Ca2In8Rh in P4/mmm, neutral In-site vacancy (site 2 of 3), supercell size: 33 atoms, reference: pure elements
functional: r2SCAN+D3(BJ)-ATM
E_form: 1.07 eV

Ge3HfN8Si2 in R3m, neutral antisite Hf on the Ge sublattice, supercell size: 28 atoms, reference: pure elements
functional: TPSS
remark: doubtful: it includes the strain energy of another functional's geometry
E_form: -2.62 eV

Al2As3In in P3m1, neutral Al-site vacancy (site 4 of 4), supercell size: 36 atoms, reference: pure elements
functional: DFT-LDA
remark: doubtful: it includes the strain energy of another functional's geometry
E_form: 3.19 eV

AlGaNiO4 in Imma, neutral antisite Ga on the Ni sublattice, supercell size: 28 atoms, reference: pure elements
functional: r2SCAN meta-GGA
remark: not the ground state
E_form: 0.45 eV

Nb4V2CN5 in P3m1, neutral C vacancy, 48-atom cell, from the pure elements
functional: DFT (PBEsol)
E_form: 1.40 eV

RuV2 in P-3m1, neutral vanadium-site vacancy (next to 5 Ru and 9 V), 36-atom supercell, V-rich conditions
functional: DFT (PBEsol)
E_form: 3.12 eV

Ba2Sb3Sn2 in P-1, neutral antisite Sn on the Sb sublattice (site 2 of 3), supercell size: 28 atoms, reference: pure elements
functional: optB88-vdW
remark: doubtful: it includes the strain energy of another functional's geometry
E_form: 0.16 eV

hcp Ba in P63/mmc, neutral He interstitial, 36-atom cell, from the pure elements
functional: DFT (PBEsol)
E_form: 0.80 eV

Tl2SeI4 in I4/mmm, neutral I vacancy, 28-atom cell, from the pure elements
functional: r2SCAN+rVV10
remark: doubtful: it includes the strain energy of another functional's geometry
E_form: 1.78 eV

ordered ZnSe0.5Te0.5 in P3m1, neutral Zn-site vacancy (site 6 of 8), supercell size: 48 atoms, reference: pure elements
functional: BEEF-vdW
remark: doubtful: it includes the strain energy of another functional's geometry
E_form: 1.50 eV

Au2IrSc in P4/mmm, neutral Sc-site vacancy, supercell size: 32 atoms, reference: pure elements
functional: HSE06 hybrid DFT
remark: doubtful: it includes the strain energy of another functional's geometry
E_form: 4.65 eV

Au12BiIn3 in Amm2, neutral Au-site vacancy (site 3 of 7), supercell size: 32 atoms, reference: pure elements
functional: r2SCAN+SOC
remark: doubtful: it includes the strain energy of another functional's geometry
E_form: 0.14 eV

AlIn2Zr in I4/mmm, neutral antisite Zr on the In sublattice, supercell size: 36 atoms, reference: pure elements
functional: DFT (PBEsol)
E_form: 0.70 eV

MoPdSe6Zr in Cm, neutral Pd interstitial, supercell size: 27 atoms, reference: pure elements
functional: PET-MAD-S 1.6 (machine-learned potential)
remark: doubtful: it includes the strain energy of another functional's geometry
E_form: -0.20 eV

C3Hf5N3Zr in Amm2, neutral antisite C on the N sublattice (next to 5 Hf and 1 Zr), supercell size: 24 atoms, reference: pure elements
functional: r2SCAN meta-GGA
E_form: 1.44 eV

Ga4N2PSb in Pmm2, neutral antisite Ga on the Sb sublattice, supercell size: 32 atoms, reference: pure elements
functional: PET-OMat-S (machine-learned potential)
E_form: -1.20 eV

Hf8CN7 in P2/m, neutral N vacancy (site 1 of 5), 32-atom cell, from the pure elements
functional: PET-OMat-S (machine-learned potential)
E_form: 3.31 eV

CrFe3Ta4 in P4/mmm, neutral Ta-site vacancy (next to 8 Fe), supercell size: 32 atoms, reference: pure elements
functional: r2SCAN meta-GGA
E_form: 3.87 eV

ordered CuIn0.5Al0.5S0.5Se1.5 in P1, neutral antisite Cu on the Al sublattice, supercell size: 40 atoms, reference: pure elements
functional: r2SCAN+rVV10
remark: doubtful: it includes the strain energy of another functional's geometry
E_form: 2.35 eV

F6FrOs in R-3, neutral Li interstitial defect, supercell size: 24 atoms, reference: pure elements
functional: BEEF-vdW
remark: doubtful: it includes the strain energy of another functional's geometry
E_form: -2.79 eV

ordered MoS1.5Se0.5 in R3m, neutral antisite S on the Se sublattice (site 1 of 2), supercell size: 36 atoms, reference: pure elements
functional: PET-MAD-S 1.6 (machine-learned potential)
remark: doubtful: it includes the strain energy of another functional's geometry
E_form: -0.51 eV

S6SnZr2 in P-3m1, neutral antisite Sn on the S sublattice (site 2 of 3), supercell size: 36 atoms, reference: pure elements
functional: DFT-LDA
remark: doubtful: it includes the strain energy of another functional's geometry
E_form: 1.54 eV

W2MoCrN4 in P-6m2, neutral C interstitial, 32-atom cell, from the pure elements
functional: optB88-vdW
remark: doubtful: it includes the strain energy of another functional's geometry
E_form: 4.29 eV

Cu2GaMn in P4/mmm, neutral antisite Cu on the Ga sublattice, supercell size: 32 atoms, reference: pure elements
functional: MACE-MPA-0 (machine-learned potential)
E_form: 0.69 eV